tetragonal BaAuSn3 (#107), r2SCAN-relaxed structure by PBEsol + Boltzmann transport with a constant relaxation time (remark: the same calculation in r2SCAN missed its lab check on Hall coefficients for a constant mean free path; so anisotropic that a polycrystal's value can lie far from the mean) -> ordinary weak-field Hall coefficient at 295 K (negative if electron-like) (field along a) 8.75 ×10⁻¹⁰ m³/C, ordinary weak-field Hall coefficient at 295 K (negative if electron-like) (field along c) 7.32 ×10⁻¹⁰ m³/C, ordinary weak-field Hall coefficient at 295 K (negative if electron-like) (averaged over directions) 8.28 ×10⁻¹⁰ m³/C
rock salt lanthanum monobismuthide, r2SCAN-relaxed structure by r²SCAN + Boltzmann transport with a constant relaxation time (remark: this method missed its lab check on Hall coefficients for a constant mean free path; without dispersion, so weakly bound layers or chains may lie too far apart; its Fermi surface is small, so slight doping could change this greatly; the mean Hall coefficient's sign depends on the scattering that is assumed) -> ordinary weak-field Hall coefficient at 295 K (negative if electron-like) -150 ×10⁻¹⁰ m³/C
Rh2B (Pnma), r2SCAN structure, axes b < a < c by PBEsol + Boltzmann transport with a constant mean free path (remark: the same calculation in r2SCAN missed its lab check; a component's sign depends on the scattering that is assumed) -> ordinary weak-field Hall coefficient at 295 K (negative if electron-like) (field along a) 0.810 ×10⁻¹⁰ m³/C, ordinary weak-field Hall coefficient at 295 K (negative if electron-like) (field along b) -2.33 ×10⁻¹⁰ m³/C, ordinary weak-field Hall coefficient at 295 K (negative if electron-like) (field along c) 1.05 ×10⁻¹⁰ m³/C, ordinary weak-field Hall coefficient at 295 K (negative if electron-like) (averaged over directions) -0.159 ×10⁻¹⁰ m³/C
orthorhombic CoSb2 (cobalt diantimonide) (#58), r2SCAN-optimized geometry with lattice parameters c < a < b by LAK + Boltzmann transport with a constant mean free path (remark: the same calculation in r2SCAN missed its lab check; a component's sign depends on the scattering that is assumed; so anisotropic that a polycrystal's value can lie far from the mean) -> ordinary weak-field Hall coefficient at 295 K (negative if electron-like) (field along a) 1.08 ×10⁻¹⁰ m³/C, ordinary weak-field Hall coefficient at 295 K (negative if electron-like) (field along b) 1.22 ×10⁻¹⁰ m³/C, ordinary weak-field Hall coefficient at 295 K (negative if electron-like) (field along c) 22.6 ×10⁻¹⁰ m³/C, ordinary weak-field Hall coefficient at 295 K (negative if electron-like) (averaged over directions) 8.30 ×10⁻¹⁰ m³/C
rock-salt ScSe (Fm-3m), r2SCAN structure by HSE06 + Boltzmann transport with a constant relaxation time (remark: the same calculation in r2SCAN missed its lab check on Hall coefficients for a constant mean free path; the lattice has imaginary phonons at 295 K in one or more functionals) -> ordinary weak-field Hall coefficient at 295 K (negative if electron-like) -2.00 ×10⁻¹⁰ m³/C
L10 MgIn, r2SCAN-relaxed structure by HSE06 + Boltzmann transport with a constant relaxation time (remark: the same calculation in r2SCAN missed its lab check on Hall coefficients for a constant mean free path; the mean Hall coefficient's sign depends on the scattering that is assumed) -> ordinary weak-field Hall coefficient at 295 K (negative if electron-like) (field along a) -0.255 ×10⁻¹⁰ m³/C, ordinary weak-field Hall coefficient at 295 K (negative if electron-like) (field along c) -0.059 ×10⁻¹⁰ m³/C, ordinary weak-field Hall coefficient at 295 K (negative if electron-like) (averaged over directions) -0.190 ×10⁻¹⁰ m³/C
Ni2B (I4/mcm), r2SCAN structure by HSE06 + Boltzmann transport with a constant relaxation time (remark: the same calculation in r2SCAN missed its lab check on Hall coefficients for a constant mean free path) -> ordinary weak-field Hall coefficient at 295 K (negative if electron-like) (field along a) 0.514 ×10⁻¹⁰ m³/C, ordinary weak-field Hall coefficient at 295 K (negative if electron-like) (field along c) -0.228 ×10⁻¹⁰ m³/C, ordinary weak-field Hall coefficient at 295 K (negative if electron-like) (averaged over directions) 0.266 ×10⁻¹⁰ m³/C
tetragonal YAu2 (#139), r2SCAN-relaxed structure by PBEsol + Boltzmann transport with a constant relaxation time (remark: the same calculation in r2SCAN missed its lab check on Hall coefficients for a constant mean free path; the mean Hall coefficient's sign depends on the scattering that is assumed) -> ordinary weak-field Hall coefficient at 295 K (negative if electron-like) (field along a) -3.19 ×10⁻¹⁰ m³/C, ordinary weak-field Hall coefficient at 295 K (negative if electron-like) (field along c) 1.28 ×10⁻¹⁰ m³/C, ordinary weak-field Hall coefficient at 295 K (negative if electron-like) (averaged over directions) -1.70 ×10⁻¹⁰ m³/C
tetragonal dichromium boride, r2SCAN-relaxed structure by LAK + Boltzmann transport with a constant relaxation time (remark: the same calculation in r2SCAN missed its lab check on Hall coefficients for a constant mean free path; the lattice has imaginary phonons at 295 K in one or more functionals; a component's sign depends on the scattering that is assumed; so anisotropic that a polycrystal's value can lie far from the mean) -> ordinary weak-field Hall coefficient at 295 K (negative if electron-like) (field along a) -3.43 ×10⁻¹⁰ m³/C, ordinary weak-field Hall coefficient at 295 K (negative if electron-like) (field along c) -3.07 ×10⁻¹⁰ m³/C, ordinary weak-field Hall coefficient at 295 K (negative if electron-like) (averaged over directions) -3.31 ×10⁻¹⁰ m³/C
tetragonal Hf2Pd2In (#127), r2SCAN-relaxed structure by r²SCAN + SOC + Boltzmann transport with a constant mean free path (remark: the same calculation in r2SCAN missed its lab check; so anisotropic that a polycrystal's value can lie far from the mean) -> ordinary weak-field Hall coefficient at 295 K (negative if electron-like) (field along a) 0.454 ×10⁻¹⁰ m³/C, ordinary weak-field Hall coefficient at 295 K (negative if electron-like) (field along c) 6.25 ×10⁻¹⁰ m³/C, ordinary weak-field Hall coefficient at 295 K (negative if electron-like) (averaged over directions) 2.39 ×10⁻¹⁰ m³/C
cubic PdAsS (#198), r2SCAN-relaxed structure by PBEsol + Boltzmann transport with a constant relaxation time (remark: the same calculation in r2SCAN missed its lab check on Hall coefficients for a constant mean free path; the mean Hall coefficient's sign depends on the scattering that is assumed) -> ordinary weak-field Hall coefficient at 295 K (negative if electron-like) -3.42 ×10⁻¹⁰ m³/C
orthorhombic Fe3Al2Si4 (#63), r2SCAN-relaxed structure, a < c < b by HSE06 + Boltzmann transport with a constant mean free path (remark: the same calculation in r2SCAN missed its lab check; so anisotropic that a polycrystal's value can lie far from the mean; numerically unsure, as it hardly conducts in one direction) -> ordinary weak-field Hall coefficient at 295 K (negative if electron-like) (field along a) 69.8 ×10⁻¹⁰ m³/C, ordinary weak-field Hall coefficient at 295 K (negative if electron-like) (field along b) 5.03 ×10⁻¹⁰ m³/C, ordinary weak-field Hall coefficient at 295 K (negative if electron-like) (field along c) 6.32 ×10⁻¹⁰ m³/C, ordinary weak-field Hall coefficient at 295 K (negative if electron-like) (averaged over directions) 27.0 ×10⁻¹⁰ m³/C
orthorhombic Ni2GeP (#57), DFT structure at the r2SCAN level, a axis longest and c shortest by r²SCAN + Boltzmann transport with a constant mean free path (remark: this method missed its lab check; the bands' parts of the mean Hall coefficient nearly cancel, so unequal scattering could change even its sign) -> ordinary weak-field Hall coefficient at 295 K (negative if electron-like) (field along a) 1.48 ×10⁻¹⁰ m³/C, ordinary weak-field Hall coefficient at 295 K (negative if electron-like) (field along b) 0.602 ×10⁻¹⁰ m³/C, ordinary weak-field Hall coefficient at 295 K (negative if electron-like) (field along c) -1.37 ×10⁻¹⁰ m³/C, ordinary weak-field Hall coefficient at 295 K (negative if electron-like) (averaged over directions) 0.236 ×10⁻¹⁰ m³/C
hexagonal Sc5Pt9Si7 (#174), r2SCAN-relaxed structure by r²SCAN + SOC + Boltzmann transport with a constant mean free path (remark: the same calculation in r2SCAN missed its lab check; so anisotropic that a polycrystal's value can lie far from the mean) -> ordinary weak-field Hall coefficient at 295 K (negative if electron-like) (field along a) 29.8 ×10⁻¹⁰ m³/C, ordinary weak-field Hall coefficient at 295 K (negative if electron-like) (field along c) -25.5 ×10⁻¹⁰ m³/C, ordinary weak-field Hall coefficient at 295 K (negative if electron-like) (averaged over directions) 11.4 ×10⁻¹⁰ m³/C
tetragonal Mg2Ir5AlB2 (#127), r2SCAN-relaxed structure by r²SCAN + Boltzmann transport with a constant mean free path (remark: this method missed its lab check; a component's sign depends on the scattering that is assumed; so anisotropic that a polycrystal's value can lie far from the mean) -> ordinary weak-field Hall coefficient at 295 K (negative if electron-like) (field along a) 2.95 ×10⁻¹⁰ m³/C, ordinary weak-field Hall coefficient at 295 K (negative if electron-like) (field along c) -0.673 ×10⁻¹⁰ m³/C, ordinary weak-field Hall coefficient at 295 K (negative if electron-like) (averaged over directions) 1.74 ×10⁻¹⁰ m³/C
vasilite (Pd16S7), r2SCAN-relaxed structure by r²SCAN + Boltzmann transport with a constant mean free path (remark: this method missed its lab check; the bands' parts of the mean Hall coefficient nearly cancel, so unequal scattering could change even its sign) -> ordinary weak-field Hall coefficient at 295 K (negative if electron-like) 2.48 ×10⁻¹⁰ m³/C
SrPd2As2 (I4/mmm), r2SCAN structure by LAK + Boltzmann transport with a constant relaxation time (remark: the same calculation in r2SCAN missed its lab check on Hall coefficients for a constant mean free path; a component's sign depends on the scattering that is assumed) -> ordinary weak-field Hall coefficient at 295 K (negative if electron-like) (field along a) -0.138 ×10⁻¹⁰ m³/C, ordinary weak-field Hall coefficient at 295 K (negative if electron-like) (field along c) -0.555 ×10⁻¹⁰ m³/C, ordinary weak-field Hall coefficient at 295 K (negative if electron-like) (averaged over directions) -0.277 ×10⁻¹⁰ m³/C
dhcp lanthanum metal (#194), r2SCAN-relaxed structure by r²SCAN + SOC + Boltzmann transport with a constant relaxation time (remark: the same calculation in r2SCAN missed its lab check on Hall coefficients for a constant mean free path; the structure isn't fully relaxed; the lattice has imaginary phonons at 295 K in one or more functionals) -> ordinary weak-field Hall coefficient at 295 K (negative if electron-like) (field along a) -0.368 ×10⁻¹⁰ m³/C, ordinary weak-field Hall coefficient at 295 K (negative if electron-like) (field along c) -2.06 ×10⁻¹⁰ m³/C, ordinary weak-field Hall coefficient at 295 K (negative if electron-like) (averaged over directions) -0.933 ×10⁻¹⁰ m³/C
hexagonal tricopper phosphide, r2SCAN-relaxed structure by LAK + Boltzmann transport with a constant relaxation time (remark: the same calculation in r2SCAN missed its lab check on Hall coefficients for a constant mean free path; a component's sign depends on the scattering that is assumed) -> ordinary weak-field Hall coefficient at 295 K (negative if electron-like) (field along a) -15.2 ×10⁻¹⁰ m³/C, ordinary weak-field Hall coefficient at 295 K (negative if electron-like) (field along c) 57.4 ×10⁻¹⁰ m³/C, ordinary weak-field Hall coefficient at 295 K (negative if electron-like) (averaged over directions) 9.01 ×10⁻¹⁰ m³/C
hexagonal LuPdAl (#189), r2SCAN-relaxed structure by HSE06 + Boltzmann transport with a constant mean free path (remark: the same calculation in r2SCAN missed its lab check; so anisotropic that a polycrystal's value can lie far from the mean) -> ordinary weak-field Hall coefficient at 295 K (negative if electron-like) (field along a) 0.663 ×10⁻¹⁰ m³/C, ordinary weak-field Hall coefficient at 295 K (negative if electron-like) (field along c) 0.691 ×10⁻¹⁰ m³/C, ordinary weak-field Hall coefficient at 295 K (negative if electron-like) (averaged over directions) 0.672 ×10⁻¹⁰ m³/C
Sc2Rh5GaB2 (P4/mbm), r2SCAN structure by r²SCAN + SOC + Boltzmann transport with a constant relaxation time (remark: the same calculation in r2SCAN missed its lab check on Hall coefficients for a constant mean free path; so anisotropic that a polycrystal's value can lie far from the mean) -> ordinary weak-field Hall coefficient at 295 K (negative if electron-like) (field along a) 6.34 ×10⁻¹⁰ m³/C, ordinary weak-field Hall coefficient at 295 K (negative if electron-like) (field along c) 18.6 ×10⁻¹⁰ m³/C, ordinary weak-field Hall coefficient at 295 K (negative if electron-like) (averaged over directions) 10.4 ×10⁻¹⁰ m³/C
ullmannite-type PdSbS, r2SCAN-relaxed structure by r²SCAN + SOC + Boltzmann transport with a constant mean free path (remark: the same calculation in r2SCAN missed its lab check; the mean Hall coefficient's sign depends on the scattering that is assumed) -> ordinary weak-field Hall coefficient at 295 K (negative if electron-like) 7.62 ×10⁻¹⁰ m³/C
hexagonal CaZn2 (#194), r2SCAN-relaxed structure by PBEsol + Boltzmann transport with a constant relaxation time (remark: the same calculation in r2SCAN missed its lab check on Hall coefficients for a constant mean free path) -> ordinary weak-field Hall coefficient at 295 K (negative if electron-like) (field along a) 1.81 ×10⁻¹⁰ m³/C, ordinary weak-field Hall coefficient at 295 K (negative if electron-like) (field along c) 1.83 ×10⁻¹⁰ m³/C, ordinary weak-field Hall coefficient at 295 K (negative if electron-like) (averaged over directions) 1.82 ×10⁻¹⁰ m³/C
hexagonal Mg3Au (#185), r2SCAN-relaxed structure by r²SCAN + SOC + Boltzmann transport with a constant relaxation time (remark: the same calculation in r2SCAN missed its lab check on Hall coefficients for a constant mean free path; a component's sign depends on the scattering that is assumed; may not be converged) -> ordinary weak-field Hall coefficient at 295 K (negative if electron-like) (field along a) 0.728 ×10⁻¹⁰ m³/C, ordinary weak-field Hall coefficient at 295 K (negative if electron-like) (field along c) 1.87 ×10⁻¹⁰ m³/C, ordinary weak-field Hall coefficient at 295 K (negative if electron-like) (averaged over directions) 1.11 ×10⁻¹⁰ m³/C